First-principles data

When the reaction Ru(C6H6)* → Ru(cyclo[CCHCHCHCHCH])* + H* on Ru(0001) is calculated with rev-vdW-DF2 (remark: this method puts whole depositions too far uphill), the ΔE_rxn (species adsorbed separately) is -0.22 eV.
When CoH(PF₃)₂(ads) → CoH(PF₃)(ads) + PF₃(ads) on Co(0001) is calculated with r2SCAN+rVV10//rev-vdW-DF2 (remark: this method puts whole depositions too far uphill; a ligand is bound by another atom than usual), the ΔE_rxn (species adsorbed separately) is -0.54 eV.
We ran r2SCAN+rVV10//rev-vdW-DF2 on HfN(100), Hf/N-terminated: C₂H₂* → 2 CH* (remark: not checked against measurements; the program warned about an electronic state) and found that its ΔE_rxn (species adsorbed separately) is 1.52 eV.
When the etch step (*Si)SiCl3 + HCl(g) → *SiH + SiCl4(g) (HCl breaking the last Si-Si back bond; once the site has reacted with 2 HCl) on Si(111) with one H on each top Si atom (surface unit cell of 1.15 nm²) is calculated with ωB97M-V//r2SCAN+rVV10 (remark: not checked against measurements; other bonds change too), the energy of reaction from the isolated reactants to the adsorbed products, without desorption is -0.88 eV.
When Ta(CH₃CH(CH₂)CH₃)Cl₄* → TaCl₄* + CH₃CH(CH₂)CH₃* on the Al-terminated Al₃Ta(110) surface is calculated with optB88-vdW//rev-vdW-DF2 (remark: this method puts whole depositions too far uphill; the program warned about an electronic state), the ΔE_rxn (species adsorbed separately) is -1.00 eV.
We ran r2SCAN+rVV10//rev-vdW-DF2 on the dissociation of adsorbed N₂H₄ into adsorbed NH₂NH and H on W(110) (remark: not checked against measurements) and found that its ΔE_rxn (species adsorbed separately) is -1.48 eV.
We ran optB88-vdW//rev-vdW-DF2 on the reaction Ti(N(CH3)2)4* + H* → Ti(N(CH3)2)3* + HN(CH3)2* on Si-terminated C54-TiSi2(111) (remark: this method puts whole depositions too far uphill) and found that its ΔE_rxn (species adsorbed separately) is -0.08 eV.
When *CH₃C(CH)OH → *CH₃C(CH)O + *H on the Ni/Si-terminated NiSi(111) facet is calculated with rev-vdW-DF2 (remark: not checked against measurements), the ΔE_rxn (species adsorbed separately) is -1.20 eV.
When the reaction C6H17N2Si* + H2 → SiMe2(NMe2)2 + H* at a full inhibitor layer of bis(dimethylamino)dimethylsilane (bound by SiMe2(NMe2)2 → SiC6H17N2* + ½ H2; 2.0 per nm²) on clean (110) surface of molybdenum (1.54 nm² surface unit cell) is calculated with optB88-vdW//r2SCAN+rVV10 (remark: r2SCAN+rVV10 missed its lab check on layers' densities and losses), the ΔE_rxn (separated reactants → adsorbed products) is -0.40 eV, the E(separated products) − E(separated reactants) is 0.39 eV and the reaction energy for desorption of the gaseous product is 0.79 eV.
When the reaction MoO(NH)Cl2* + H* → MoO(NH)Cl* + HCl* on Mo/N-terminated β-Mo2N(001) is calculated with rev-vdW-DF2 (remark: this method puts whole depositions too far uphill), the ΔE_rxn (species adsorbed separately) is 2.31 eV.
When the surface step Rh(CH₃NC(CH₃)NCH₂)(CO)₂* → Rh(CO)₂* + CH₃NC(CH₃)NCH₂* on the Rh(111) surface is calculated with r2SCAN+rVV10//rev-vdW-DF2 (remark: this method puts whole depositions too far uphill; a bond is so stretched that an adsorbate may be little more than its pieces; a ligand is bound by another atom than usual; the slab's lower magnetic state isn't used), the ΔE_rxn (species adsorbed separately) is -0.20 eV.
When the surface reaction Ir(cyclo[C(CHCH₃)CHCHCHCH])(ads) → Ir(ads) + cyclo[C(CHCH₃)CHCHCHCH](ads) on IrAl(110) (Al/Ir termination) is calculated with r2SCAN+rVV10//rev-vdW-DF2 (remark: this method puts whole depositions too far uphill), the ΔE_rxn (species adsorbed separately) is 0.91 eV.